DFT results

[r2SCAN on HSE06 geometries] wurtzite AlN (P63mc), Mg on Al's site next to interstitial H, charge +1, spin 1/2, about Cs symmetry, nucleus: Al with 4 N at 1.89 Å, 2.9 Å from the atom with the most spin (remark: rough, as it's sensitive to the k-mesh; the isotropic part lacks core polarization): a_iso(²⁷Al) = 4.67 MHz, ²⁷Al anisotropic hyperfine constant b (A∥ = a + 2b) = 0.36 MHz